First-principles data

Formula & Space group & Case & Theory & Remark & Result \\
\hline
α-quartz SiO$_{2}$ & P3$_{2}$21, trigonal & Mg–S complex (Mg$_{Si}$–S$_{O}$), in its lowest form at each charge & DD-r2SCAN & not checked against measurements & lowest eigenvalue of the elastic dipole tensor in charge state 0 (positive for lattice expansion) -7.6 eV; middle principal value of the elastic dipole tensor P$_{ij}$ at q = 0 (positive = expands the crystal) 2.3 eV; maximum eigenvalue of the elastic dipole tensor P$_{ij}$ for q = 0 (positive = expansive) 13.6 eV \\
α-Al$_{2}$O$_{3}$ & R$\bar{3}$c, rhombohedral & Zn–H complex (Zn$_{Al}$–H$_{i}$), in its lowest form at each charge & HSE06 & the supercell may bias an open shell's anisotropy; not checked against measurements & minimum eigenvalue of the elastic dipole tensor P(q = +1), electron chemical potential at the VBM (positive for a defect that expands the host) 9.1 eV; median eigenvalue of P$_{ij}$ for q = +1 and E$_{F}$ = E$_{v}$ (positive = lattice expansion) 15.0 eV; maximum principal elastic dipole, charge +1, E$_{F}$ − E$_{VBM}$ = 0 (positive for expansion) 18.0 eV \\
4H-SiC & P63mc & Cl on C's site next to P on C's site, in its lowest form at each charge & HSE06 & the pair may not be bound; not checked against measurements & minimum eigenvalue of the elastic dipole tensor P(q = +1), electron chemical potential at the VBM (positive for a defect that expands the host) 33.5 eV; median eigenvalue of P$_{ij}$ for q = +1 and E$_{F}$ = E$_{v}$ (positive = lattice expansion) 34.7 eV; maximum principal elastic dipole, charge +1, E$_{F}$ − E$_{VBM}$ = 0 (positive for expansion) 40.2 eV \\
wurtzite GaN & P6$_{3}$mc, hexagonal & Ca–F complex (Ca$_{Ga}$–F$_{N}$), in its lowest form at each charge & DD-r2SCAN & not checked against measurements & minimum eigenvalue of the elastic dipole tensor P(q = +1), electron chemical potential at the VBM (positive for a defect that expands the host) 12.4 eV; median eigenvalue of P$_{ij}$ for q = +1 and E$_{F}$ = E$_{v}$ (positive = lattice expansion) 19.3 eV; maximum principal elastic dipole, charge +1, E$_{F}$ − E$_{VBM}$ = 0 (positive for expansion) 20.7 eV \\
monoclinic HfO$_{2}$ & - & Ba–Nb complex (Ba$_{Hf}$–Nb$_{Hf}$), in its lowest form at each charge & DD-r2SCAN & the pair may not be bound; the supercell may bias an open shell's anisotropy; not checked against measurements & minimum eigenvalue of the elastic dipole tensor P(q = -3), electron chemical potential at the VBM (positive for a defect that expands the host) 19.2 eV; median eigenvalue of P$_{ij}$ for q = -3 and E$_{F}$ = E$_{v}$ (positive = lattice expansion) 28.6 eV; maximum principal elastic dipole, charge -3, E$_{F}$ − E$_{VBM}$ = 0 (positive for expansion) 42.3 eV \\